Calculated properties

At the PBEsol level, rhombohedral SnSi₄C₅ [R3m] shows a lowest optical phonon at the zone centre (negative if imaginary) of 99.50 cm⁻¹, a mean electronic relative permittivity of 7.590, a lattice thermal conductivity across the c axis at 300 K of 170.3 W/(m K) and a long-wavelength refractive index (mean over directions) of 2.755. According to rev-vdW-DF2, trigonal BS [P3̄m1] has a lowest optical phonon at the zone centre (negative if imaginary) of 202.0 cm⁻¹, a mean lattice thermal conductivity at 300 K of 136.9 W/(m K), a lattice thermal conductivity across the c axis at 300 K of 202.0 W/(m K) and a mean lattice thermal conductivity at 300 K with a single isotope of each element of 150.7 W/(m K).